Simulation summary

Crystal, Symmetry, Case, Method, Remark, Result
LaTa4O12, Im-3m, "neutral La interstitial, 34-atom cell, from the pure elements", r2SCAN, -, formation energy -10.5 eV
ScPd7As2, "I4/mmm, No. 139", "(1 0 0) face, 6.0 Å slab", r2SCAN, -, surface energy 1.3 J/m²
V13Pd3, "Amm2, No. 38", "neutral palladium on the vanadium site (Pd_V) (site 2 of 7), 32-atom simulation cell, Pd-rich chemical potentials", r2SCAN, -, formation energy -0.6 eV
TiRuRhZn, F-43m, -, PET-OMat-S (machine-learned potential), -, shear modulus (Hill average) 67.34 GPa; Young's modulus (Hill average) 180.1 GPa; elastic constant C11 243.0 GPa; elastic constant C12 155.2 GPa; elastic constant C44 89.67 GPa; Poisson's ratio (Hill average) 0.337
HfZr7C4N, R3m, -, HISS, -, calculated band gap 0.0 eV
AuSn3Te4, "R3m, No. 160", "neutral tellurium vacancy (V_Te) (site 3 of 4), cell size N_atoms = 32", r2SCAN+SOC, -, density of states within about 0.4 eV of the Fermi level 0.281 states/eV per atom
HfSiO4, I41/amd, "Na substituting for Hf, 16.7% Na", r2SCAN, -, lattice constant a 6.573 Å; lattice constant c 6.069 Å; mean distance from the doped site to its 8 nearest neighbours 2.350 Å; change in volume per atom 2.262 %
AgCl (silver chloride), -, "(001)-cut slab, around 8 angstroms thick, outermost silver swapped out for sodium", PBEsol, -, electron affinity 2.7 eV
Hf3MoRu2, "P4/mmm, No. 123", -, MS-B86bl, doubtful: it includes the strain energy of another functional's geometry, formation energy -0.6 eV per atom
Pb3Zr2TiO9, "Cm, No. 8", "tin substitutional on zirconium (Sn_Zr), site fraction 1/6", r2SCAN, -, lattice constant a 5.753 Å; lattice constant b 17.25 Å; lattice constant c 4.210 Å; mean distance from the doped site to its 6 nearest neighbours 2.071 Å; change in volume per atom -0.761 %
IrSn, P-3m1, "Be substituting for Sn, 1 in 18", BLYP, doubtful: it includes the strain energy of another functional's geometry, substitution energy 0.9 eV
Co2Cu5, "C2/m, No. 12", "(0 0 1) face, 7.6 Å slab", HSE12s, -, calculated band gap 0.0 eV
Co2ZnSi, P4/mmm, "(110) surface, 15.2 Å film", r2SCAN, -, mean distance to the nearest neighbour 2.348 Å; distance between the film's outermost nuclei 13.64 Å; shortest distance between two atoms 2.251 Å
NaBa3IrO6, "R-3c, No. 167", "neutral sodium vacancy (V_Na), cell size N_atoms = 44", r2SCAN, -, density of states within about 0.4 eV of the Fermi level 0.318 states/eV per atom; spin polarisation near the Fermi level -95.61 %; net spin moment of the cell 9 μB; largest spin moment on one atom 1.130 μB
LaMnNP, P4/nmm, "neutral La vacancy, 32-atom cell", r2SCAN, -, density of states within about 0.4 eV of the Fermi level 0.223 states/eV per atom; spin polarisation near the Fermi level 2.10 %; net spin moment of the cell 14.12 μB; largest spin moment on one atom 2.011 μB
ordered MoS0.5SeTe0.5, "P3m1, No. 156", "chlorine substitutional on selenium (Cl_Se) (site 1 of 2), Cl doping level: 25%", r2SCAN+rVV10, -, net spin moment of the cell 1 μB; largest spin moment on one atom 0.863 μB
ordered Sr2AsCl0.5Br0.5, "P2/m, No. 10", -, HSE06, -, calculated band gap 2.1 eV
GaS (gallium(II) sulfide), "C2/m, No. 12", "neutral gallium vacancy (V_Ga) (site 1 of 3), 36-atom simulation cell, S-rich chemical potentials", HSE06+D3(BJ), doubtful: it includes the strain energy of another functional's geometry, formation energy 2.3 eV
ordered Hf0.25Zr0.75Sb0.5P0.5, "P3m1, No. 156", "neutral zirconium vacancy (V_Zr) (site 1 of 3), cell size N_atoms = 32", r2SCAN+SOC, -, density of states within about 0.4 eV of the Fermi level 0.426 states/eV per atom
VCoSi, "Pnma, No. 62", "(0 0 1) face, 10.1 Å slab", r2SCAN, -, mean distance to the nearest neighbour 2.314 Å; distance between the film's outermost nuclei 8.720 Å; shortest distance between two atoms 2.220 Å
HfCu2Si2, I4/mmm, "Zn substituting for Si, 1 in 10", r2SCAN-L, doubtful: it includes the strain energy of another functional's geometry, substitution energy -0.2 eV
LaYbO3 (lanthanum ytterbium oxide), "Pnma, No. 62", "(1 0 0) face, 9.0 Å slab", r2SCAN, 4f levels left out, ionization energy 5.5 eV
LaPt4Al3, "R-3m, No. 166", "tin substitutional on aluminum (Sn_Al) (8-fold site), site fraction 1/21", optB88-vdW, doubtful: it includes the strain energy of another functional's geometry, substitution energy 3.1 eV
IrP2, P21/c, "(010) surface, 14.5 Å film", r2SCAN+D3(BJ)-ATM, -, work function 5.1 eV
MnFe2Co3, "Cmmm, No. 65", -, r2SCAN, -, density of states within about 0.2 eV of the Fermi level 0.467 states/eV per atom; spin polarisation near the Fermi level -28.35 %; largest spin moment on one atom 2.998 μB
Sc5Ru4In, "P4/mmm, No. 123", "(1 0 1) face, 9.4 Å slab", vdW-DF2, doubtful, density of states within about 0.2 eV of the Fermi level 0.811 states/eV per atom
WMo2Cr, P4/mmm, "Nb substituting for Mo, 1 in 16", HSE06, -, density of states within about 0.4 eV of the Fermi level 0.404 states/eV per atom
SrBi2HfS4O2, "P1, No. 1", -, PBEsol, -, electron effective mass 0.85 electron masses
chalcopyrite LGSe, -, -, PET-MAD-S 1.6+D3(BJ) (machine-learned potential), -, elastic constant C44 28.77 GPa; highest zone-centre vibration of the computed cell 358.5 cm⁻¹; Poisson's ratio (Hill average) 0.293; longitudinal speed of sound in a polycrystal 3.906 km/s; transverse speed of sound in a polycrystal 2.112 km/s; elastic Debye temperature 247.3 K
MgSe2, "C2/m, No. 12", "(0 0 1) face, 9.7 Å slab", HISS+SOC, -, electron affinity 4.2 eV
PdPtSi2, Pmn21, -, LDA, -, density of states within about 0.4 eV of the Fermi level 0.272 states/eV per atom
Ga2AlAsTe3, Cm, "(010) surface, 6.1 Å film", HSE03, -, electron affinity 4.5 eV